At the ωB97X-D3(BJ) level, the gas-phase ligand transfer Hf(N(CH3)2)4 + SiCl4 -> Hf(N(CH3)2)3Cl + SiCl3N(CH3)2 shows a newly formed Hf–Cl bond distance in product 1 of 2.41 Å, a Mayer's bond order for the new hafnium-chlorine bond in the first-listed product of 1.01, a charge on Hf in the first product from Hirshfeld population analysis of 0.65 e, a Si-N distance (new bond, second product) of 1.68 Å, a MBO of the newly formed Si–N bond in product 2 of 1.27 and a q_Hirshfeld(Si) in product 2 of 0.38 e.